Simulation summary

When a Ga atom (bonded to 4 O; 3.85 Å from the defect) at an O vacancy holding one H (charge -1; as H on metal; the missing O was bonded to 2 In and 1 Ga; nearest metals Ga at 1.5 Å, In at 1.8 Å, In at 2.3 Å, Zn at 3.1 Å and Zn at 3.2 Å) in a-InGaZnO4 (cooling rate 3 K/ps) is calculated with r2SCAN (remark: such values missed their lab check; a learned potential made the glass; it may ionize in a larger cell; metals trap two of the electrons, and in HSE06 such forms are almost never as stable as charge +1), the ⁷¹Ga quadrupole coupling constant (C_Q) is 23.2 MHz and the EFG asymmetry parameter η is 0.67.